{"formula": "a-InGaZnO4 cooled at a rate of 3 × 10¹² K/s", "case": "O atom (bonded to 3 In and 1 Ga; to 2 In and 1 Ga without the defect; 2.57 Å from the defect) at interstitial H (charge -1; as a hydroxyl; nearest metals Ga at 2.4 Å, Zn at 2.5 Å, Zn at 2.6 Å, In at 2.7 Å and In at 2.8 Å)", "xc": "DFT (r2SCAN)", "remark": "such values missed their lab check; a learned potential made the glass; metals trap two of the electrons, and in HSE06 such forms are almost never as stable as charge +1; includes a lasting rearrangement of the glass", "C_Q (e²qQ/h) of ¹⁷O [MHz]": 3.79, "ηQ": 0.83}